First-principles data

* Co4PtNi4(110) surface (space group I4/mmm, #139), film 21.2 angstroms in thickness: PET-OMat-S (machine-learned potential) surface energy per unit area 2.7 J m-2
* La4Zn2In(0001) surface (space group R-3m, #166), film 8.4 angstroms in thickness: r²SCAN+SOC electron work function 2.3 eV
* Nb6Mo5Pt (space group Immm, #71): HSE12 calculated energy band gap 0.0 eV
* ScInTe3 (space group Cc, #9), arsenic substitutional on tellurium (next to 1 In and 2 Sc), 1-in-18 replacement: DFT (LDA) calculated gap between the highest occupied and lowest unoccupied levels 0.000 eV